Computed values

| crystal | case | theory | remark | initial-state W 4f binding-energy shift (relative to the mean line inside the electrode) [eV] |
|---|---|---|---|---|
| W(110)/m-HfO$_{2}$(010)/W(110) MIM structure with 5.6 added oxygen atoms per nm² | model's only W atom bonded to eight W and three O in the electrode in a stack | PBEsol on r2SCAN geometries | atoms' shifts narrowly missed their lab check; one small model of the interface | 0.73 |
| amorphous SiO2 between W(110) electrodes with 1.8 more O per nm² | model's only W atom bonded to 13 W in the electrode in a stack | PBEsol on r2SCAN geometries | atoms' shifts narrowly missed their lab check; one small model of the interface; the stack has a lower, rebuilt form | 0.02 |